First-principles data

r²SCAN run on PtAuSn6 [C2/m] finished: platinum electric field gradient (Vzz) = 6.35 ×10²¹ V/m², Pt-site field-gradient asymmetry parameter = 0.14, gold electric field gradient (Vzz) = 6.62 ×10²¹ V/m², Au-site field-gradient asymmetry parameter = 0.26, magnitude of the Au quadrupole coupling constant = 87.6 MHz, max. NQR freq. (Au) = 44.3 MHz